We ran GGA-PBEsol on the (100) surface plane of SmCoGe [Pnma, no. 62] (10.9 Å thick layer) and found that its E_vac − E_F is 4.3 eV.

When a neutral Te vacancy (site 1 of 3) in Sb2SSeTe [P1] (30-atom cell) is calculated with r²SCAN, the calculated widest gap in the density of states around E_F is 0.408 eV and the calculated ε(lowest unoccupied) − ε(highest occupied) is 0.408 eV.

When a chlorine substitutional on sulfur (Cl_S) (site 3 of 3) in MgLa3AlS7 [P6_3, no. 173] (on 1 of 14 sublattice sites) is calculated with r²SCAN (remark: doubtful), the net spin magnetic moment per cell is 0.329 μ_B and the largest local spin magnetic moment μ_spin is 0.033 μ_B.

We ran HSE on a neutral vanadium antisite on the antimony site in SbVO4 [I4_1md, no. 109] (supercell of 24 atoms) (remark: doubtful: the run may have ended in a false, metastable or unconverged electronic or spin state) and found that its calculated ε(lowest unoccupied) − ε(highest occupied) is 0.000 eV.

We ran r²SCAN on the (11-20) surface of Y2NiAs2 [P63/mmc] (8.1 Å film) and found that its electron affinity (EA) is 3.5 eV.

We ran GGA-PBEsol on a (110) thin film of VIrCuGa (slab thickness of about 10 Å) and found that its lattice parameter a is 4.207 Å, its lattice parameter b is 5.950 Å, its nearest-neighbor distance averaged over all atoms is 2.494 Å and its separation of the outermost nuclei along the surface normal is 8.689 Å.

When a neutral missing tin atom (V_Sn) in RhSn4 [C2/m, no. 12] (in the rhodium-rich limit, using a cell of 30 atoms) is calculated with HSE (remark: doubtful: it includes the strain energy of another functional's geometry), the formation enthalpy is 1.0 eV.

We ran r2SCAN+rVV10 on Mn substituting for Ti in L12 TiPd3 [Pm-3m] (1 in 8) and found that its substitution energy E_sub is 0.4 eV.

We ran r²SCAN on τ-MnAl and found that its lattice parameter a is 2.714 Å, its c lattice constant is 3.653 Å, its crystallographic density D_x is 5.055 g/cm^3, its nearest-neighbor distance averaged over all atoms is 2.649 Å and its Al–neighbour distance averaged over the 12 closest atoms is 2.671 Å. Experiment gives it a = 2.77, c = 3.54 Å (τ, tetragonally distorted CsCl type). Experiment gives MnAl (τ (L1_0), P4/mmm) a density of 5.2 g/cm³.

We ran GGA-PBEsol on a selenium substitutional on phosphorus (Se_P) (site 4 of 6) in In6AlP6As [P1, no. 1] (on 1 of 12 sublattice sites) (remark: doubtful) and found that its substitution energy E_sub is 0.3 eV.

When a magnesium substitutional on sodium (Mg_Na) in NaLa2RuO6 [P2_1/c, no. 14] (on 1 of 4 sublattice sites) is calculated with r²SCAN (remark: not the ground state), the substitution energy E_sub is -2.0 eV.

When a mercury substitutional on cadmium (Hg_Cd) (next to 4 S) in CdZn3S3Se [P3m1, no. 156] (on 1 of 8 sublattice sites) is calculated with r²SCAN, the lattice parameter a is 3.925 Å, the c lattice constant is 26.04 Å, the average distance from the dopant site to its 4 nearest neighbors is 2.525 Å and the volume change per atom is 0.067 %.